Simulation summary

Calculations on Vac_S[0] (site 3 of 8) in Cd3Hg2Zn3S8 [P3m1] (48 atoms/cell) with WC yield a calculated widest gap near the Fermi level of 0.868 eV and a calculated gap between filled and empty levels of 0.868 eV.
With DFT (PBEsol), we obtain for the (110) surface of MnFe3 [P4/mmm] (7.8 Å film) a work function of 4.96 eV.
With r2SCAN meta-GGA, we obtain for PdAgF4 [C2/c] a density of states within about 0.4 eV of the Fermi level of 0.501 states/eV per atom.
Calculations on the (010) surface of InGa2Al2Sb5 [Cm] (4.4 Å thin film) with HSE06 hybrid DFT yield a calculated smallest direct gap of 1.950 eV.
With r2SCAN meta-GGA, we obtain for ZrTi3N [Pm-3m] a density of states within about 0.4 eV of the Fermi level of 0.922 states/eV per atom.
With HSE12, we obtain for Au substituting for Pd (8-fold site) in BaPd5 [P6/mmm] (1 in 30) a density of states within about 0.4 eV of the Fermi level of 0.514 states/eV per atom.
Calculations on the (0001) surface of Fe6Co [R-3m] (17.0 Å thin film) with BEEF-vdW yield a calculated band gap of 0.00 eV.
With DFT-LDA, we obtain for P_i[0] in Al8P5Sb3 [Amm2] (32-atom supercell, elemental reference states) (remark: doubtful: it includes the strain energy of another functional's geometry) a formation energy of 2.08 eV.